With HSE06 on r2SCAN geometries, we obtain for an In atom (bonded to 5 O; 3.84 Å from the defect) at an O vacancy holding two H (charge 0; as two H on metals; the missing O was bonded to 2 In, 1 Ga and 1 Zn; nearest metals Ga at 1.7 Å, Zn at 2.1 Å, In at 2.5 Å, In at 2.8 Å and Ga at 2.9 Å) in low-density a-InGaZnO4 model with ρ = 5.53 g·cm⁻³ (remark: such values missed their lab check, which had only other elements; a learned potential made the glass) an indium-115 quadrupolar coupling C_Q of 343 MHz.